{"formula": "ordered Cs0.5Rb0.5AuO", "sg": "Immm", "xc": "LDA", "remark": "doubtful: it includes the strain energy of another functional's geometry", "formation energy per atom [eV atom⁻¹]": -0.95}
{"formula": "Bi1 Sc3 Te2", "sg": "I4/mmm", "case": "(110) face, 5.8 Å slab", "xc": "GGA-PBEsol", "DOS near E_F (about ±0.2 eV) [states/eV per atom]": 0.785}
{"formula": "Nb1 Pd2", "sg": "I4/mmm", "xc": "HSEsol", "theoretical band gap E_g [eV]": 0.00}
{"formula": "VO2(R)", "case": "Ir_V center, 1 in every 8 substituted", "xc": "HSEsol", "remark": "doubtful: the cell isn't fully relaxed", "DOS near E_F (about ±0.4 eV) [states/eV per atom]": 0.026, "spin polarisation in the vicinity of the Fermi level [%]": 91.68, "M_tot per cell [μ_B]": 6, "highest spin magnetic moment among all atomic sites [μ_B]": 1.190}
{"formula": "Pt2 Sc1 Si2", "sg": "P4/nmm", "case": "Sb_Si center (4-fold site), 1 in every 16 substituted", "xc": "GGA-PBEsol", "substitution energy [eV]": 1.57}
{"formula": "Ga2AlB2As5", "sg": "Cm", "case": "(010) surface, 3.7 Å film", "xc": "TM", "E_vac − E_CBM [eV]": 3.97}
{"formula": "Mg3 Mn1 N3", "sg": "Cmcm", "case": "P_N center (6-fold site), 1 in every 12 substituted", "xc": "HSE", "substitution energy [eV]": 2.33}
{"formula": "C1 Nb2 Se2", "case": "Si_C center in a sheet, 1 in every 9 substituted", "xc": "GGA-PBEsol", "remark": "doubtful", "substitution energy [eV]": 1.87}